DFT results

r²SCAN+rVV10 predicts that Sn₂As₂Se₅ (P3m1) has an energy relative to the P-3m1 order with 29% unlike pairs of -4.688 meV/atom.